r²SCAN gives Ga substituting for Cd in H2Cd2SO6 (C2/c) (1 in 8) a substitutional energy of 1.08 eV.
r²SCAN predicts that the point defect Zr$_\text{Al}$ in Ru-Al compound RuAl$_{2}$ (Fddd) (substituted fraction x = 1/16) has a substitutional energy of 1.91 eV.
BEEF-vdW gives the point defect Fe$_\text{Rh}$ in magnesium rhodium cobalt antimonide (Mg$_{2}$RhCoSb$_{2}$) (C2/c) (substituted fraction x = 1/4) a D(E) averaged from about 0.4 eV below to about 0.4 eV above E$_{F}$ of 0.592 states/eV per atom, a spin polarisation near the Fermi level of -0.51 %, a cell spin magnetic moment of 4.687 μ_B and a highest spin magnetic moment among all atomic sites of 1.771 μ_B.
PBEsol gives lanthanum copper germanide (LaCu$_{3}$Ge$_{2}$) (P6$_{3}$/mmc) an elastic modulus C$_{33}$ of 158.2 GPa, an elastic modulus C$_{44}$ of 45.64 GPa, a ν (Hill average) of 0.341, an aggregate compressional wave velocity V$_{P}$ of 4.513 km/s, a speed of sound (shear waves, polycrystal) of 2.215 km/s and a Debye characteristic temperature from elastic data of 289.2 K.
HSE06 gives substitutional vanadium on the titanium site in magnesium titanium oxide (MgTi$_{2}$O$_{5}$) (C2/c) (substituted fraction x = 1/12) a theoretical largest E$_{g}$ near the Fermi energy of 3.194 eV, a theoretical ε(lowest unoccupied) − ε(highest occupied) of 3.194 eV, a cell spin magnetic moment of 1 μ_B and a highest spin magnetic moment among all atomic sites of 0.795 μ_B. In the lab, undoped MgTi2O5 (Cmcm) shows a band gap of 3.6 eV (298 K).
HSE06 gives In substituting for Mg in MgHgO2 (R-3m) (1 in 13) a theoretical largest E$_{g}$ near the Fermi energy of 3.356 eV and a theoretical ε(lowest unoccupied) − ε(highest occupied) of 0.000 eV.
HISS gives Y7Pt2Se2 (Imm2) a D(E) averaged from about 0.4 eV below to about 0.4 eV above E$_{F}$ of 0.551 states/eV per atom.
MACE-MPA-0 (machine-learned potential) gives the point defect Ga$_\text{Au}$ in Hf-Co-Au compound Hf$_{5}$Co$_{2}$Au (I4/mcm) (substituted fraction x = 1/4) a substitutional energy of 0.05 eV.
HSE06 gives the (001) surface of KCN (Pmmn) (21.1 Å film) a mean nearest-neighbour distance of 1.720 Å, a slab thickness between the outermost nuclei of 19.47 Å and a minimum nearest-neighbour distance of 1.166 Å.
HSEsol+SOC predicts that the (100) surface plane of MgAuCu2 intermetallic (I4/mmm) (5.8 Å film) has a D(E) averaged from about 0.2 eV below to about 0.2 eV above E$_{F}$ of 0.279 states/eV per atom.
SCAN gives a (010)-oriented surface of Pb$_{4}$SSe$_{3}$ (C2/m) (10.7 Å thick film) an ionisation energy of 4.69 eV.
PBEsol predicts that a (110)-oriented surface of Ta-Ru compound Ta$_{2}$Ru$_{3}$ (I4/mmm) (6.7 Å thick film) has a surface energy of 2.64 J/m^2.
HSE12s gives a (001)-oriented surface of Pt-Cu compound PtCu$_{2}$ (I4$_{1}$/amd) (5.6 Å thick film) a D(E) averaged from about 0.2 eV below to about 0.2 eV above E$_{F}$ of 0.246 states/eV per atom.
HSE06 gives a (11-20)-oriented surface of Ba-La-Au-Sn compound BaLaAu$_{2}$Sn$_{2}$ (P-3m1) (4.8 Å thick film) a work function φ of 3.32 eV.
HSE06 predicts that Au substituting for Cu in CuBC4N4 (P-43m) (1 in 4) has a theoretical largest E$_{g}$ near the Fermi energy of 4.283 eV and a theoretical ε(lowest unoccupied) − ε(highest occupied) of 4.283 eV.
PET-OMat-S (machine-learned potential) gives Ba$_{4}$Sn$_{3}$SiGe$_{4}$ (P1) a cell volume per atom of 31.4 Å3/atom.
MS0 predicts that the point defect F$_\text{O}$ (4-fold site) in barium scandium oxide (Ba$_{2}$Sc$_{2}$O$_{5}$) (Cm) (substituted fraction x = 1/20) (remark: doubtful: it includes the strain energy of another functional's geometry) has a substitutional energy of 0.70 eV.
SCAN+rVV10 predicts that a (010)-oriented surface of tantalum niobium phosphide (TaNbP$_{2}$) (Pc) (14.1 Å thick film) (remark: doubtful: it includes the strain energy of another functional's geometry) has a surface energy of 2.63 J/m^2.
r²SCAN gives the point defect V$_\text{Nb}^{0}$ (site 1 of 4) in TaNb$_{4}$CN$_{4}$ (I4mm) (50-atom simulation cell) a mean radial shift ⟨Δr⟩ of the defect's first neighbours (negative if inward) of -0.002 Å and a maximum change in position of a host atom of 0.167 Å.
HSE06 predicts that barium gold arsenide (BaAu$_{4}$As$_{2}$) (C2/m) has a D(E) averaged from about 0.2 eV below to about 0.2 eV above E$_{F}$ of 0.197 states/eV per atom.
HSE06+D3(BJ) gives Sn2GeS2Se4 (P3m1) a theoretical largest E$_{g}$ near the Fermi energy of 0.628 eV and a theoretical ε(lowest unoccupied) − ε(highest occupied) of 0.628 eV.
r²SCAN+D4+SOC gives a two-dimensional (2D) nanosheet of InGa$_{3}$Se$_{3}$S (Pm) (1 layer thick) (remark: doubtful: it includes the strain energy of another functional's geometry) a ΔE$_{f}$ of -0.64 eV/atom.
r²SCAN gives SiGe (P-6m2) a theoretical largest E$_{g}$ near the Fermi energy of 0.482 eV and a theoretical ε(lowest unoccupied) − ε(highest occupied) of 0.482 eV. In experiments on Si0.5Ge0.5 (alloy, amorphous), the optical gap is 1.45 eV (film, hydrogenated a-Si,Ge:H, about 50 at.% Ge, glow discharge, Tauc plot).
HSE06 predicts that the point defect Zr$_\text{V}$ in InVO$_{4}$-V (substituted fraction x = 1/4) has a lattice parameter a of 4.797 Å, a b-axis length of 5.770 Å, a c of 5.003 Å, a mean dopant-site bond length (CN = 6) of 2.090 Å and a relative change in volume per atom of 5.726 %.